Simulation summary

[HSE] As_Si at the C49-TiSi2(131)/Si(111) interface, at a coverage of 1.3 × 10¹⁴ atoms cm⁻² (remark: an idealized interface; the same calculation in r2SCAN failed its lab check): electron SBH = 0.66 eV, Schottky barrier height to p-type material, φBp = 0.49 eV
[r2SCAN+rVV10 with HSE06 band edges] LiPb(01-12) [R-3m]/Dy2O3(110) [Ia-3] Schottky contact (remark: this method failed a lab check: a barrier's change between two metals on one substrate; 4f levels left out): n-SBH = 1.68 eV, p-SBH = 3.82 eV
[r2SCAN with HSE06 band edges] YGa2/AlN(000-1) interface (remark: this method failed its lab check): n-SBH = 2.34 eV, p-SBH = 3.27 eV
[r2SCAN+rVV10 with HSE06 band edges] AuSn(10-11) [P63/mmc]/Ca2Ge(100) [Pnma] Schottky contact (remark: this method failed a lab check: a barrier's change between two metals on one substrate): n-SBH = 0.53 eV, p-SBH = 0.17 eV
[r2SCAN with HSE06 band edges] MgEr/O-terminated diamond(001) interface (remark: this method failed its lab check; 4f levels left out): n-SBH = 3.89 eV, p-SBH = 1.41 eV
[r2SCAN+rVV10 with HSE06 band edges] HoTe(100) [Fm-3m]/TiS2(0001) [P-3m1] Schottky contact (remark: this method failed a lab check: a barrier's change between two metals on one substrate; 4f levels left out): n-SBH = 0.23 eV, p-SBH = 0.38 eV
[r2SCAN with HSE06 band edges] CuGa2/GaN(000-1) interface (remark: this method failed its lab check): n-SBH = 0.32 eV, p-SBH = 2.83 eV
[r2SCAN+rVV10 with HSE06 band edges] Al(111)/SnO2(110) (rutile structure) stack: n-SBH = -0.42 eV
[r2SCAN+rVV10 with HSE06 band edges] monolayer antimonene on Ti2CCl2 (remark: this method failed a lab check: a barrier's change between two contacts, against spectra): n-SBH = 1.013 eV, p-SBH = 0.457 eV
[r2SCAN with HSE06 band edges] TaB2/F-terminated diamond(110) interface (remark: this method failed its lab check): n-SBH = 0.94 eV, p-SBH = 4.35 eV
[r2SCAN+rVV10 with HSE06 band edges] TiAl(101)/BaF2(110) (fluorite structure) stack: n-SBH = 2.30 eV
[r2SCAN with HSE06 band edges] Er3Si5/Si(001) interface, with interfacial Se (remark: this method failed its lab check; 4f levels left out): n-SBH = 0.27 eV, p-SBH = 0.85 eV
[r2SCAN+rVV10 with HSE06 band edges] CuPd(110)/HfO2(001) (baddeleyite structure) stack: n-SBH = 1.95 eV
[r2SCAN with HSE06 band edges] ScAs/SiGe(001) interface (remark: this method failed its lab check): n-SBH = 0.66 eV, p-SBH = 0.37 eV
[r2SCAN+rVV10 with HSE06 band edges] single-layer h-BN contacted by As(0001): n-SBH = 3.207 eV, p-SBH = 2.413 eV
[r2SCAN+rVV10 with HSE06 band edges] single-layer MoS2 contacted by Zr(0001) (remark: this method failed a lab check: a barrier's change between two contacts, against spectra): n-SBH = 0.817 eV, p-SBH = 1.26 eV
[r2SCAN+rVV10 with HSE06 band edges] Pd(100) [Fm-3m]/LaLuO3(100) [Pnma] Schottky contact (remark: this method failed a lab check: a barrier's change between two metals on one substrate): n-SBH = 3.72 eV, p-SBH = 2.83 eV
[r2SCAN with HSE06 band edges] Ir2Si/Si(111) interface, with interfacial C (remark: this method failed its lab check): n-SBH = 0.80 eV, p-SBH = 0.32 eV
[r2SCAN with HSE06 band edges] NbSi2 on AlSb(001) (remark: this method failed a lab check: a barrier's change between two contacts on one III–V crystal; this method failed a lab check: a barrier's change between two nitrides or other such compounds on Si or Ge): n-SBH = 0.92 eV, p-SBH = 0.65 eV
[r2SCAN+rVV10 with HSE06 band edges] Ag(001) on Al2O3(11−20) (corundum structure): n-SBH = 3.35 eV; vs measured: Ag on Al2O3: Schottky barrier for electrons 2.71 eV (film, 77 K, thermally grown AlOx, 2.5 nm, Fowler-Nordheim tunnelling onset)
[r2SCAN+rVV10 with HSE06 band edges] NiS(02-21) [R3m]/Ca2ZnN2(001) [I4/mmm] Schottky contact (remark: this method failed a lab check: a barrier's change between two metals on one substrate): n-SBH = 1.23 eV, p-SBH = 0.37 eV
[r2SCAN with HSE06 band edges] CoSi2 on GaN(000-1) (remark: this method failed its lab check): n-SBH = 0.30 eV, p-SBH = 2.85 eV
[r2SCAN with HSE06 band edges] Zr2Ag on Si(111) (remark: this method failed its lab check): n-SBH = 0.24 eV, p-SBH = 0.87 eV
[r2SCAN+rVV10 with HSE06 band edges] P63/mmc Pt2Si3(10-10) on Pnma Sb2Se3(100) (remark: this method failed a lab check: a barrier's change between two metals on one substrate): n-SBH = 0.43 eV, p-SBH = 0.91 eV